Simulation summary

At the r2SCAN+rVV10+SOC level, Ge_In in Ti₅In₂N₃ (titanium indium nitride) in R3̄m (1 out of 8) (remark: doubtful: it includes the strain energy of another functional's geometry) shows a substitutional energy of -0.07 eV.

According to LDA, Hg_Al (next to 6 Al, 2 Cu, 2 Ti and 2 W) in intermetallic Ti₂WCuAl₈ in Amm2 (1 out of 24) (remark: doubtful: it includes the strain energy of another functional's geometry) has a substitutional energy of 0.12 eV.